- amorphous In-Ga-Zn oxide (In:Ga:Zn = 1:3:2), O atom (bonded to 1 In and 2 Ga; 3.16 Å from the defect) at interstitial H (charge +1; as a hydroxyl; nearest metals Ga at 2.3 Å, Zn at 2.4 Å, Zn at 2.7 Å, Zn at 2.7 Å and Ga at 3.2 Å): r2SCAN (remark: not checked against measurements; a learned potential made the glass; without the cell's charged background, about 0.2 eV higher per unit of positive charge; with the core hole its sign may differ) O 1s BE shift (initial state only) vs. mean O BE of the defect-free film 0.29 eV, ΔEB(O 1s, initial state) with respect to the same site in the defect-free cell 0.12 eV
- zinc blende AlN doped with 25% La on the cation sites, fully relaxed, single Al₃₆La₁₂N₄₈ SQS: r2SCAN+rVV10 (remark: not checked against measurements) ΔE relative to wurtzite -66.5 meV per formula unit
- the gas-phase reaction In(OEt)3 → In(OH)(OEt)2 + C2H4: CCSD(T)//PBE0-D3(BJ) (remark: not checked against measurements) ΔH‡_298K for a single step 252.7 kJ mol⁻¹
- HfO₂ in the orthorhombic Pbcn structure with 6.25% Sc on the cation sublattice and 1.56% charge-compensating vacancies on the O sublattice, lattice-matched to the polar phase's (001) plane under -3% biaxial strain, own minimum-energy orientation, cation disorder from a single Hf₃₀Sc₂O₆₃ SQS: PBEsol (remark: not checked against measurements) minimum pseudocubic lattice parameter 4.867 Å, median of the three pseudocubic lattice parameters 5.064 Å, max(apc, bpc, cpc) 5.784 Å
- the reaction SiBrCl3* → SiCl3* + Br* on Si-terminated NbSi2(10-12): optB88-vdW//rev-vdW-DF2 (remark: the same calculation in rev-vdW-DF2 missed its lab check) Ea from the adsorbed reactant 0.39 eV, TS energy vs. gas-phase reactant -0.16 eV
- ordered Hf₀.₅Zr₀.₅O₂ in P1̄, Au_Hf, atomically ordered alloy: r2SCAN with HSE06 band edges highest stable charge state 1 e, lower limit of the stable charge states -3 e
- bare W(110), reaction SiMe3(OMe) → SiMe3* + OMe* (SiMe3(OMe) = methoxytrimethylsilane), 1.13 nm² cell: RPBE//r2SCAN+rVV10 (remark: not checked against measurements) reaction energy before product desorption, relative to the separated reactants, with the surface annealed -0.18 eV
- a-SiO₂ slab with 4.1 surface OH per nm², butyl(dimethylamino)dimethylsilane adsorbed, simulation cell cross-section 1.45 nm²: rev-vdW-DF2//r2SCAN+rVV10 (remark: not checked against measurements; one patch of a glass that a learned potential made; the slab has a lower form) molecular adsorption energy (negative if bound) -1.17 eV
- gas-phase dissociative electron attachment e⁻ + GaMe(OtBu) → Ga(OtBu) + CH3⁻: PBE0-D3(BJ)//ωB97X-D3(BJ) (remark: not checked against measurements) thermodynamic threshold energy at 0 K 1.02 eV
- BN(CH₃)₂* → N(CH₃)₂* + B* on Mo(111): harmonic transition-state theory on RPBE//rev-vdW-DF2 lg(k_fwd/s⁻¹) at 200 °C 3.2, lg(k_fwd/s⁻¹) at 300 °C 5.0, lg(k_fwd/s⁻¹) at 400 °C 6.2
- gas-phase dissociative electron attachment e⁻ + SiMe(OH)2 → SiMe(OH) + OH⁻: ωB97M-V//ωB97X-D3(BJ) (remark: not checked against measurements) thermodynamic threshold energy at 0 K 2.06 eV
- gas-phase ion-pair formation e⁻ + Hf(OEt)2 → Hf(OEt)⁺ + OEt⁻ + e⁻: B2GP-PLYP-D3(BJ)//ωB97X-D3(BJ) (remark: not checked against measurements) thermodynamic threshold energy at 0 K 9.61 eV